Simulation summary

Formula & System & Method & Remark & Result \\
\hline
the reaction Ru(Me-amd)2(CO)2(g) → Ru(s) + 2 CH3NC(CH3)NCH2(g) + 2 CO(g) + H2(g) & Me-amd: N,N'-dimethylacetamidinate & RPBE//rev-vdW-DF2 & this method missed its lab check, putting depositions too far uphill & Gibbs reaction energy at 300 °C, all gases at 1 bar each -0.09 eV \\
Ni(PF$_{3}$)$_{4}$(g) + SiCl$_{4}$(g) + 2 H$_{2}$(g) → NiSi(s) + 4 PF$_{3}$(g) + 4 HCl(g) & - & r2SCAN+rVV10//rev-vdW-DF2 & this method missed its lab check, putting depositions too far uphill & Gibbs reaction energy at 200 °C, all gases at 1 bar each 1.47 eV; Gibbs reaction energy at 300 °C, all gases at 1 bar each 0.82 eV; Gibbs reaction energy at 400 °C, all gases at 1 bar each 0.19 eV \\
reaction Ni(PF3)4(g) + 1/2 [AlCl3]2(g) + 3/2 H2(g) → NiAl(s) + 4 PF3(g) + 3 HCl(g) & - & r2SCAN+rVV10//rev-vdW-DF2 & this method missed its lab check, putting depositions too far uphill & Gibbs reaction energy at 400 °C, all gases at 1 bar each 0.61 eV \\
MoSi$_{2}$(s) growth from the gas-phase reactants Mo(PF$_{3}$)$_{6}$ + 2 SiHCl$_{3}$ + 2 H$_{2}$ with 6 PF$_{3}$ and 6 HCl as gaseous by-products & - & rev-vdW-DF2 & this method missed its lab check, putting depositions too far uphill & Gibbs reaction energy at 200 °C, all gases at 1 bar each 0.34 eV; Gibbs reaction energy at 300 °C, all gases at 1 bar each -0.76 eV; Gibbs reaction energy at 400 °C, all gases at 1 bar each -1.84 eV \\
reaction Co(Me-amd)2(g) → Co(s) + 2 CH3NCNCH3(g) + C2H4(g) + H2(g) & Me-amd: N,N'-dimethylacetamidinate & optB88-vdW//rev-vdW-DF2 & this method missed its lab check, putting depositions too far uphill & Gibbs reaction energy at 200 °C, all gases at 1 bar each -0.11 eV \\